First-principles data

Calculations on Na<sub>2</sub>TiSnCl<sub>8</sub> [P2/m, no. 10] with r2SCAN+rVV10 yield a closest Ti–Cl contact distance of 2.35 Å, a closest Sn–Cl contact distance of 2.65 Å and a closest Na–Cl contact distance of 2.67 Å.

Calculations on CaYAgS<sub>3</sub> [C2/m, no. 12] with r2SCAN yield a closest Ag–S contact distance of 2.48 Å, a closest Y–S contact distance of 2.74 Å and a closest Ca–S contact distance of 2.92 Å.

With r2SCAN, we obtain for Y<sub>4</sub>Ge<sub>3</sub>S<sub>12</sub> [R3c, no. 161] a closest Ge–S contact distance of 2.20 Å and a closest Y–S contact distance of 2.75 Å.

With r2SCAN, we obtain for La<sub>3</sub>Rh<sub>2</sub>PdSn<sub>3</sub> [P-62m, no. 189] a closest Pd–Sn contact distance of 2.83 Å, a closest Rh–Sn contact distance of 2.90 Å and a closest La–Rh contact distance of 3.10 Å.

Calculations on Sc<sub>8</sub>Te [P-62m, no. 189] with r2SCAN yield a closest Sc–Te contact distance of 2.96 Å and a shortest Sc–Sc distance of 3.08 Å.

With r2SCAN, we obtain for VCr<sub>2</sub>Si<sub>6</sub> [C222, no. 21] a closest Cr–Si contact distance of 2.44 Å, a shortest Si–Si distance of 2.44 Å and a closest V–Si contact distance of 2.47 Å.

Calculations on RbCu2HfCl8 [P-1] with r2SCAN+U+rVV10 yield a closest Cu–Cl contact distance of 2.22 Å, a closest Hf–Cl contact distance of 2.40 Å and a closest Rb–Cl contact distance of 3.24 Å.

With r2SCAN+rVV10, we obtain for Tl<sub>2</sub>CdBr<sub>8</sub> [C2/m, no. 12] a closest Tl–Br contact distance of 2.53 Å and a closest Cd–Br contact distance of 2.77 Å.

With r2SCAN+U, we obtain for Sr<sub>2</sub>CuRhO<sub>5</sub> [Cmc2<sub>1</sub>, no. 36] a closest Cu–O contact distance of 1.82 Å, a closest Rh–O contact distance of 1.96 Å and a closest Sr–O contact distance of 2.50 Å.

Calculations on K<sub>2</sub>Pd<sub>2</sub>NpSe<sub>4</sub> [C2/m, no. 12] with r2SCAN+rVV10 yield a closest Pd–Se contact distance of 2.49 Å, a closest Np–Se contact distance of 2.84 Å and a closest K–Se contact distance of 3.32 Å.

With r2SCAN+rVV10, we obtain for C<sub>14</sub>H<sub>20</sub>CaO<sub>2</sub> [Fdd2, no. 43] a closest H–C contact distance of 1.08 Å, a closest C–O contact distance of 1.43 Å and a closest Ca–O contact distance of 2.42 Å.

With r2SCAN+rVV10, we obtain for PaPuCl5 [P21/m] a closest Pa–Cl contact distance of 2.77 Å and a closest Pu–Cl contact distance of 2.84 Å.

Calculations on C<sub>18</sub>H<sub>17</sub>ClO<sub>2</sub>S [P-1, no. 2] with r2SCAN+rVV10 yield a closest C–H contact distance of 1.08 Å, a closest C–O contact distance of 1.35 Å, a shortest C–C distance of 1.37 Å, a closest O–S contact distance of 1.50 Å and a closest C–Cl contact distance of 1.74 Å.

Calculations on Mo<sub>6</sub>Fe<sub>11</sub>C<sub>5</sub> [C2/m, no. 12] with r2SCAN yield a closest Fe–C contact distance of 1.95 Å, a closest Mo–C contact distance of 2.09 Å and a shortest Fe–Fe distance of 2.44 Å.

Calculations on BaTiSe<sub>3</sub> (barium titanium selenide) [Cmc2<sub>1</sub>, no. 36] with r2SCAN+rVV10 yield a closest Ti–Se contact distance of 2.43 Å and a closest Ba–Se contact distance of 3.50 Å.

Calculations on FeAuZn<sub>6</sub> [P4/mmm, no. 123] with r2SCAN yield a closest Fe–Zn contact distance of 2.63 Å, a shortest Zn–Zn distance of 2.63 Å and a closest Au–Zn contact distance of 2.74 Å.